Computed values

Sb_4 adsorbed on 4H-SiC(0001) precovered with 1 ML of H (one atop each topmost Si), lowest form found, unreacted with the surface by rev-vdW-DF2 (remark: the same calculation in r2SCAN+rVV10 missed its lab check; rests on an intact structure that is metastable against reacting with the surface) => −E_form per atom of the adsorbed cluster, relative to isolated adatoms (positive = stable) 2.36 eV, detachment energy of one atom to an isolated adatom 3.87 eV
clean MgO(100) surface with an adsorbed Mn_6 cluster, lowest form found, unreacted with the surface by rev-vdW-DF2 (remark: the same calculation in r2SCAN+rVV10 missed its lab check) => −E_form per atom of the adsorbed cluster, relative to isolated adatoms (positive = stable) 1.08 eV, detachment energy of one atom to an isolated adatom 1.44 eV, average energy per atom needed to remove all atoms of the cluster from the surface to vacuum as free atoms 1.94 eV, splitting energy into 4-atom + 2-atom adsorbed clusters 2.46 eV, splitting energy into 3-atom + 3-atom adsorbed clusters 2.92 eV
clean GaAs(110) surface with an adsorbed Mg_5 cluster, lowest form found, unreacted with the surface by r²SCAN+rVV10 (remark: this method missed its lab check; the flat form isn't level) => −E_form per atom of the adsorbed cluster, relative to isolated adatoms (positive = stable) 0.10 eV, excess energy per atom relative to the bulk metal 0.09 eV, average energy per atom needed to remove all atoms of the cluster from the surface to vacuum as free atoms 1.73 eV, splitting energy into 3-atom + 2-atom adsorbed clusters 0.80 eV
Nb_4 cluster on the bare buckled-dimer Ge(100) surface in its p(2×2) cell, lowest form found, unreacted with the surface by DFT-PBEsol (remark: the same calculation in r2SCAN+rVV10 missed its lab check; may include a change of the surface itself; an atom lies within the surface; the flat form isn't level) => −E_form per atom of the adsorbed cluster, relative to isolated adatoms (positive = stable) 0.39 eV
a 4-atom Mg cluster on bare CoSi2(111), ending in a Si-Co-Si trilayer, lowest form found, unreacted with the surface by RPBE (remark: the same calculation in r2SCAN+rVV10 missed its lab check) => −E_form per atom of the adsorbed cluster, relative to isolated adatoms (positive = stable) -0.46 eV, detachment energy of one atom to an isolated adatom -0.87 eV, excess energy per atom relative to the bulk metal -0.52 eV, average energy per atom needed to remove all atoms of the cluster from the surface to vacuum as free atoms 1.85 eV, splitting energy into 2-atom + 2-atom adsorbed clusters -1.10 eV
supported Mn_2 cluster on NH₂- and NH-covered β-Si₃N₄(101̄0) (4.5 and 4.5 per nm², respectively), lowest form found, unreacted with the surface by rev-vdW-DF2 (remark: the same calculation in r2SCAN+rVV10 missed its lab check) => −E_form per atom of the adsorbed cluster, relative to isolated adatoms (positive = stable) 0.42 eV, detachment energy of one atom to an isolated adatom 0.84 eV, average energy per atom needed to remove all atoms of the cluster from the surface to vacuum as free atoms 1.03 eV
Sn_2 cluster on the bare WC(0001) surface with W as the outermost layer, lowest form found, unreacted with the surface by DFT-PBEsol (remark: the same calculation in r2SCAN+rVV10 missed its lab check) => −E_form per atom of the adsorbed cluster, relative to isolated adatoms (positive = stable) 0.30 eV, detachment energy of one atom to an isolated adatom 0.59 eV
clean TaC(100) surface with an adsorbed Ta_4 cluster, lowest form found, unreacted with the surface by r²SCAN+rVV10 (remark: this method missed its lab check; the intact adatom is only metastable) => −E_form per atom of the adsorbed cluster, relative to isolated adatoms (positive = stable) 1.73 eV
adsorbed titanium cluster of 6 atoms on single-layer MoTe₂, lowest form found, unreacted with the surface by r²SCAN+rVV10 (remark: this method missed its lab check) => −E_form per atom of the adsorbed cluster, relative to isolated adatoms (positive = stable) 1.28 eV, detachment energy of one atom to an isolated adatom 1.83 eV, excess energy per atom relative to the bulk metal 1.78 eV, average energy per atom needed to remove all atoms of the cluster from the surface to vacuum as free atoms 3.10 eV, splitting energy into 3-atom + 3-atom adsorbed clusters 2.73 eV
W_3/SiO₂(101) (α-cristobalite, 2.4 OSiMe3 nm⁻², 2.4 OH nm⁻²), lowest form found, unreacted with the surface by r²SCAN+rVV10 (remark: this method missed its lab check; may include a change of the surface itself; an atom lies within the surface; rests on an intact structure that is metastable against reacting with the surface) => −E_form per atom of the adsorbed cluster, relative to isolated adatoms (positive = stable) 2.81 eV, detachment energy of one atom to an isolated adatom 4.35 eV, excess energy per atom relative to the bulk metal 5.01 eV, average energy per atom needed to remove all atoms of the cluster from the surface to vacuum as free atoms 3.34 eV
clean TiC(100) surface with an adsorbed Mn_2 cluster, lowest form found, unreacted with the surface by RPBE (remark: the same calculation in r2SCAN+rVV10 missed its lab check) => −E_form per atom of the adsorbed cluster, relative to isolated adatoms (positive = stable) 0.47 eV, detachment energy of one atom to an isolated adatom 0.94 eV, average energy per atom needed to remove all atoms of the cluster from the surface to vacuum as free atoms 2.00 eV
4-atom Sn nanocluster on the clean (101̄0) face of wurtzite-type ZnO, lowest form found, unreacted with the surface by rev-vdW-DF2 (remark: the same calculation in r2SCAN+rVV10 missed its lab check; rests on an intact structure that is metastable against reacting with the surface) => −E_form per atom of the adsorbed cluster, relative to isolated adatoms (positive = stable) 0.63 eV, detachment energy of one atom to an isolated adatom 0.61 eV
adsorbed iron cluster of 4 atoms on single-layer WS₂, lowest form found, unreacted with the surface by r²SCAN+rVV10 (remark: this method missed its lab check) => −E_form per atom of the adsorbed cluster, relative to isolated adatoms (positive = stable) 0.89 eV, excess energy per atom relative to the bulk metal 2.35 eV, average energy per atom needed to remove all atoms of the cluster from the surface to vacuum as free atoms 2.54 eV
cluster of 2 Ta atoms on Mo(110) precovered with 0.5 ML of O at threefold sites in a (2×1) pattern, lowest form found, including any reaction with the surface by RPBE (remark: the same calculation in r2SCAN+rVV10 missed its lab check; it reacts with the surface, and a lower structure may well be missing) => −E_form per atom of the adsorbed cluster, relative to isolated adatoms (positive = stable) 1.21 eV, excess energy per atom relative to the bulk metal 0.07 eV, average energy per atom needed to remove all atoms of the cluster from the surface to vacuum as free atoms 7.40 eV
a 2-atom Rh cluster on bare Si0.5Ge0.5(100), with buckled dimers (p(2×2)), lowest form found, including any reaction with the surface by r²SCAN+rVV10 (remark: this method missed its lab check; an atom lies within the surface; the lowest form lies wholly beneath the top layer; it reacts with the surface, and a lower structure may well be missing) => −E_form per atom of the adsorbed cluster, relative to isolated adatoms (positive = stable) 0.49 eV, excess energy per atom relative to the bulk metal 0.03 eV
adsorbed Pt 2-mer on clean rutile-type TiO₂(110), lowest form found, unreacted with the surface by r²SCAN+rVV10 (remark: this method missed its lab check; depends on the slab's thickness) => −E_form per atom of the adsorbed cluster, relative to isolated adatoms (positive = stable) 0.86 eV, detachment energy of one atom to an isolated adatom 1.73 eV, excess energy per atom relative to the bulk metal 2.67 eV, average energy per atom needed to remove all atoms of the cluster from the surface to vacuum as free atoms 3.44 eV
Sb ad-cluster of 4 atoms on Cu(100), lowest form found, unreacted with the surface by r²SCAN+rVV10 (remark: this method missed its lab check) => −E_form per atom of the adsorbed cluster, relative to isolated adatoms (positive = stable) 0.03 eV, detachment energy of one atom to an isolated adatom 0.07 eV, average energy per atom needed to remove all atoms of the cluster from the surface to vacuum as free atoms 3.85 eV, splitting energy into 2-atom + 2-atom adsorbed clusters -0.13 eV
3-atom zinc cluster adsorbed on θ-TaN(0001) whose next N sites are all filled by NH, lowest form found, unreacted with the surface by DFT-PBEsol (remark: the same calculation in r2SCAN+rVV10 missed its lab check; an idealized termination) => −E_form per atom of the adsorbed cluster, relative to isolated adatoms (positive = stable) 0.22 eV, detachment energy of one atom to an isolated adatom 0.49 eV, excess energy per atom relative to the bulk metal 1.24 eV, average energy per atom needed to remove all atoms of the cluster from the surface to vacuum as free atoms 0.34 eV
adsorbed Ta_2 cluster on the clean (001) surface of C54-type TiSi₂, lowest form found, including any reaction with the surface by RPBE (remark: the same calculation in r2SCAN+rVV10 missed its lab check; may include a change of the surface itself; it reacts with the surface, and a lower structure may well be missing; the thin slab distorts; the surface is metastable, as it has a lower form) => −E_form per atom of the adsorbed cluster, relative to isolated adatoms (positive = stable) -0.51 eV, excess energy per atom relative to the bulk metal -0.08 eV, average energy per atom needed to remove all atoms of the cluster from the surface to vacuum as free atoms 7.55 eV
adsorbed niobium cluster of 3 atoms on single-layer WSe₂, lowest form found, unreacted with the surface by DFT-PBEsol (remark: the same calculation in r2SCAN+rVV10 missed its lab check; the intact adatom is only metastable; a cluster changed between flat and heaped in this method) => −E_form per atom of the adsorbed cluster, relative to isolated adatoms (positive = stable) 2.18 eV, detachment energy of one atom to an isolated adatom 3.89 eV
a 5-atom Bi cluster on bare β-Mo2N(001), lowest form found, unreacted with the surface by r²SCAN+rVV10 (remark: this method missed its lab check; a much lower form may have been missed; the slab's magnetism may be an artefact) => −E_form per atom of the adsorbed cluster, relative to isolated adatoms (positive = stable) -0.41 eV, detachment energy of one atom to an isolated adatom -0.32 eV, average energy per atom needed to remove all atoms of the cluster from the surface to vacuum as free atoms 3.77 eV, splitting energy into 3-atom + 2-atom adsorbed clusters 0.75 eV